Computed values

Compound & Space group & Theory & Energy of mixing ΔE_mix (reference states: TiO and ZrO, both in space group C2/m) [meV/atom] \\
\hline
TiZr4O5 & C2/m & PBEsol & 20.20 \\